[DFT (r2SCAN)] amorphous InGaZnO4, O atom (bonded to 2 In, 1 Ga and 1 Zn; 3.24 Å from the defect) at interstitial H (charge -1; as a hydroxyl; nearest metals Zn at 2.4 Å, Zn at 2.5 Å, In at 2.6 Å, Zn at 3.0 Å and Ga at 3.4 Å) (remark: not checked against measurements; a learned potential made the glass; metals trap two of the electrons, and in HSE06 such forms are almost never as stable as charge +1; without the cell's charged background, about 0.2 eV higher per unit of positive charge; with the core hole its sign may differ): O 1s binding energy shift in the initial-state approximation, relative to the O mean in the pristine film = 0.76 eV, initial-state oxygen 1s core-electron binding energy minus that of the same atom without the defect = 0.15 eV